Simulation summary

DFT-HSE06 predicts that a film, in (100) orientation, of ZrAu2Al2 (thickness ≈ 8 Å, Ga substituted for the outermost Al) (remark: doubtful: the cells may differ in a second way, such as a distortion that only some of them made, so their differences needn't come from the stated change) has a work function of 4.28 eV.

DFT-r2SCAN gives the (100) facet of Ta2Ni3 (P4/nmm) (slab thickness = 7.8 Å) a specific surface energy of 3.15 J/m^2.

PBEsol+D3(BJ) gives Ba2Ca2Ag4TeS3F4 (I4mm) a harmonic average of the effective mass of holes over crystal directions of 0.642 mₑ.

DFT-r2SCAN predicts that the (010) facet of BaCaZn (C2/m) (slab thickness = 8.9 Å) has a density of states N(E) averaged over approximately E_F ± 0.2 eV of 1.029 states/eV per atom.

TM gives a neutral missing Nb atom (site 4 of 5) in TaNb14Sn (P4/mmm) (supercell size: 32 atoms) a density of states N(E) averaged over approximately E_F ± 0.4 eV of 1.094 states/eV per atom.

DFT-r2SCAN gives a film, in (010) orientation, of K2NaGaAs2 (thickness ≈ 7 Å, Cs substituted for the outermost K) an EA of 0.81 eV.

PET-OMat-S (machine-learned potential) gives CdSn3Se4 (R-3m) a stiffness matrix element C44 of 20.64 GPa, a Voigt-Reuss-Hill Poisson ratio ν_VRH of 0.347, a longitudinal sound speed in the polycrystalline material of 3.450 km s⁻¹, a speed of sound (shear waves, polycrystal) of 1.671 km s⁻¹ and a θ_D from the mean sound velocity of 186.8 K.

optB88-vdW predicts that substitutional Pb on the Sn site (site 4 of 4) in Ag9Cu3Sn4 (Pm) (substituted fraction x = 1/8) (remark: doubtful) has a density of states N(E) averaged over approximately E_F ± 0.4 eV of 0.293 states/eV per atom.

DFT-PBEsol gives TaRh2Al (I4/mmm) a bulk modulus B of 238 GPa.

HSE12 gives the (11-20) facet of ordered Mg0.4Cd0.6Se0.2Te0.8 (R3m) (slab thickness = 9.0 Å) a theoretical minimum vertical band gap of 2.729 eV.

TM predicts that a neutral missing Pt atom (next to 4 Pd, 6 Pt and 2 Zn) in Pt5Pd2Zn (C2/m) (pure-element reservoirs, 32-atom supercell) (remark: doubtful: it includes the strain energy of another functional's geometry) has an energy of formation of 2.09 eV.

BEEF-vdW predicts that the (110) facet of Cs4CrTe4 (I-42m) (slab thickness = 21.2 Å) has a maximum local spin moment of 2.388 μ_B.

DFT-HSE06 gives ordered RbPt2Se1.5S1.5 (P1) a harmonic average of the effective mass of holes over crystal directions of 1.039 mₑ and a mixing enthalpy with respect to R-3m RbPt2Se3 and R-3m RbPt2S3 of 4.243 meV per atom.

EAM (force field) gives PdFePt5 (Cm) a θ_D from the mean sound velocity of 264.0 K.

DFT-r2SCAN gives In substituting for Mo in MoP2 (Cmc21) (8.33% In) a density of states N(E) averaged over approximately E_F ± 0.4 eV of 0.228 states/eV per atom.

DFT-r2SCAN predicts that Mg2Sc2Co (I4/mmm) has a cell volume per atom of 20.2 Å³ per atom.

DFT-r2SCAN gives ordered Na0.5Li0.5TaS2 (P-3m1) a theoretical minimum vertical band gap of 1.683 eV.

DFT-PBEsol gives Hf2Nb2Zn (I4/mmm) a cell volume per atom of 18.2 Å³ per atom.

DFT-r2SCAN predicts that a neutral missing Rb atom in Rb2TeO2F4 (I4/m) (pure-element reservoirs, 36-atom supercell) has an energy of formation of 6.18 eV.

DFT (LDA) gives a neutral W-on-Li antisite in Li2WF6 (P-31m) (supercell size: 27 atoms) a density of states N(E) averaged over approximately E_F ± 0.4 eV of 0.790 states/eV per atom.

DFT-r2SCAN predicts that the (100) facet of Ta6Nb5 (C2/m) (slab thickness = 5.9 Å) has a specific surface energy of 2.75 J/m^2.

DFT-HSE06 gives the (11-20) facet of Co5Cu (P-6m2) (slab thickness = 7.4 Å) (remark: doubtful: the run may have ended in a false, metastable or unconverged electronic or spin state) a magnetization M of 1.66 μB/atom.

DFT-HSE06 predicts that the (100) surface of Pb4CdTe5 (C2/m) (3.9 Å film) has an IP of 4.67 eV.

EAM (force field) predicts that PtNi4Cu4 (I4/mmm) has a softest optical mode frequency at q = 0 (negative if unstable) of 120.2 cm-1.